Calculated properties

B3LYP-D4/C-PCM predicts that the first TS of the aqueous Ga(OH)2(H2O)-AsH2 + HF reaction (Ga-As bond breaking, cluster model of GaAs) (2 further explicit waters, etchant at 1 mol/L, a path on which the metal first binds the new group; at this point: Ga-F forms, Ga-O breaks and 2 H transfers) has a distance between the central Ga and the leaving As of 2.428 Å, an imag. freq. (abs. value) of 189 cm⁻¹, a bond-forming Ga–F distance of 2.361 Å and a forming bond–leaving group bond angle of 87 degrees.
B3LYP-D4/C-PCM predicts that the second saddle point along the reaction path for Ga–As bond rupture by HF in water-solvated Ga(OH)2(H2O)-AsH2 (cluster model for GaAs) (no further explicit waters, etchant at 1 mol/L, a path on which the metal first binds the new group; at this point: 2 H transfers) has a distance between the central Ga and the leaving As of 2.440 Å and an imag. freq. (abs. value) of 1216 cm⁻¹.